Simulation summary

With PBEsol, we obtain for orthorhombic GaIn4Sb5 (Imm2) (+1.2% biaxial strain in the (001) plane) (remark: without LO-TO splitting) an ω_max(Γ) of 197 1/cm.